crystal; space group; method; electronic DOS at the Fermi energy [per eV per atom]
hexagonal Hf₄AlGeC₂; P6̄m2; r2SCAN; 0.35
La2Rh4AsP3; P-4m2; r2SCAN; 0.54
tetragonal Nb₅ZnB₂; I4/mcm; r2SCAN; 0.57
Ba4Nb4O11; Cmmm; r2SCAN; 0.28